Calculated properties

compound & case & theory & remark & reaction energy (from the free gas and the empty glass, negative if favourable) [eV] \\
\hline
phosphosilicate glass (PSG) with P:Si = 1:8 (Si32P4O74 model) & reaction P-O + NH3 → P-NH2 + H-O of one molecule with one P-O bond, one typical site, d(P–O) = 1.57 Å, ∠P–O–Si = 134°, attacked P coordination 4 O, leaving O coordination 1 P + 1 Si & rev-vdW-DF2 on r2SCAN+rVV10 geometries & the same calculation in r2SCAN+rVV10 missed its lab check on reaction energies; the glass is a bond-switching model; other bonds change too & 0.35 \\